Computed values

| crystal | symmetry | method | remark | result |
|---|---|---|---|---|
| monoclinic SnSi7C2 | Cm | MACE-MPA-0 (machine-learned potential) | without LO-TO splitting | highest-frequency Γ mode without LO–TO splitting 613 cm⁻¹ |
| tetragonal CaBeO2 | I-42d | LDA | - | median of the energy distribution of optical transitions 9.428 eV |